Simulation summary

Within DFT-PBEsol, WC-type TaN (-1.5% equibiaxial strain in (10-10)) (remark: without LO-TO splitting) is found to have a top optical phonon of 589 cm⁻¹.
the ruthenium bromide RuBr$_3$ (C2/m) was studied in PBEsol+SOC, where its net moment equals 0.2 μB per atom.